Computed values

crystal	space group	case	theory	surface energy per unit area [J/m²]
TmCu3I3Cl3	C2/m	(001) surface plane	r2SCAN meta-GGA	0.02